K3Pb2PaO6 (P-3m1) | r²SCAN | distance to the next valence band: 0.22 eV
RbLa2CuSe4 (Cmcm) | r²SCAN+rVV10 | distance to the next valence band: 0.00 eV